| compound | system | method | lowest Hirshfeld spin population of any NMe2 ligand | maximum Hirshfeld spin population (α − β) of one N(CH₃)₂ fragment |
|---|---|---|---|---|
| gaseous ZrCl2(NMe2)2⁺ | doublet, cation of: dichlorobis(dimethylamido)zirconium | ωB97X-D3(BJ) | 0.16 | 0.89 |
| gaseous AlCl(NMe2)2⁺ | doublet, cation of: chlorobis(dimethylamido)aluminium | ωB97X-D3(BJ) | 0.02 | 0.94 |